BrHSTl₂ (P2₁/m), -1% uniaxial strain along [100] | DFT-PBEsol (remark: without LO-TO splitting) | ω_max(Γ): 2480 1/cm
CoFe₂MnSi₄Sr₂ (C222) | DFT-PBEsol | formation energy from the elements: -0.43 eV atom⁻¹
HgMn₃Te₄ (Pm) | DFT (LDA) (remark: not the ground state) | total magnetic moment per atom: 1.84 μ_B/atom
RhRuSnTi (F4̄3m) | revTPSS | average volume per atom: 15.3 Å3/atom
AgAlSiO4 (I-4) | hybrid DFT (HSE06) | calculated band gap Eg: 4.06 eV
As₂Ba₂O₈Sr (R3̄m) | DFT-PBEsol (remark: without LO-TO splitting) | ω_max(Γ): 847 1/cm
CdHg₂MgSe₄ (I4̄2m), -0.8% uniaxial strain along [100] | hybrid DFT (HSE06) | average volume per atom: 28.5 Å3/atom
CuNi₂W (P4/mmm) | DFT (LDA) | frequency of the lowest Γ-point optical mode (negative values denote imaginary frequencies): 139.4 1/cm
Ca3Al3Si2NbO14 (P321) | DFT (r2SCAN) | average volume per atom: 11.9 Å3/atom
CaMg₇ (P6̄m2) | PET-OMAD-S (machine-learned potential) | bulk modulus B: 31 GPa
Cu₂Eu₃Mg₂P₄ (P3̄m1) | HSE12s (remark: doubtful) | calculated band gap Eg: 0.45 eV
Ga₂SSi (I4̄2d) | DFT (LDA) | average volume per atom: 20.8 Å3/atom